DFT results

Task: estimate the B2GP-PLYP-D3(BJ)//ωB97X-D3(BJ) result for the gas-phase dissociative electron attachment e⁻ + CuCp(N2) → Cu(N2)⁻ + Cp (remark: not checked against measurements).
Answer: 0 K thermochemical limit for the reaction 2.49 eV

Task: estimate the CCSD(T)//ωB97X-D3(BJ) result for dissociative electron capture by Y(OH) to form Y + OH⁻ in the gas phase (remark: not checked against measurements; an atom's spin-orbit lowering may be too small).
Answer: 0 K thermochemical limit for the reaction 3.96 eV

Task: estimate the r²SCAN-D4//ωB97X-D3(BJ) result for the gas-phase ion-pair formation e⁻ + Ni(C2Me2)(CO)3 → Ni(CO)3⁻ + MeC≡CMe⁺ + e⁻ (C2Me2: 2-butyne) (remark: not checked against measurements; the double hybrid and the other functionals disagree).
Answer: 0 K thermochemical limit for the reaction 8.30 eV

Q: What does PBE0-D3(BJ)//ωB97X-D3(BJ) give for the gas-phase dissociative electron attachment e⁻ + WF5(OSiMe3) → WF4(OSiMe3)⁻ + F (remark: not checked against measurements; a ground state's spin is unsure)?
A: The 0 K thermochemical limit for the reaction is 3.35 eV.

Task: estimate the r²SCAN-D4//ωB97X-D3(BJ) result for the gas-phase dissociative ionization e⁻ + RuCp(allyl)(CO) → RuCp(allyl) + CO⁺ + 2 e⁻ (remark: not checked against measurements).
Answer: 0 K thermochemical limit for the reaction 16.22 eV

Q: What does B2GP-PLYP-D3(BJ)//ωB97X-D3(BJ) give for the gas-phase DEA reaction MoOBr2 + e⁻ → MoOBr⁻ + Br (remark: not checked against measurements; a ground state's spin is unsure)?
A: The 0 K thermochemical limit for the reaction is 2.41 eV.

Task: estimate the PBE0-D3(BJ)//ωB97X-D3(BJ) result for the gas-phase dissociative electron attachment e⁻ + SnH(NMe2)2 → SnH(NMe2)⁻ + NMe2 (remark: not checked against measurements).
Answer: 0 K thermochemical limit for the reaction 0.34 eV

Q: What does PBE0-D3(BJ)//ωB97X-D3(BJ) give for the gas-phase dissociative electron attachment e⁻ + MoMeCl5 → MoCl5 + CH3⁻ (remark: not checked against measurements)?
A: The 0 K thermochemical limit for the reaction is 0.47 eV.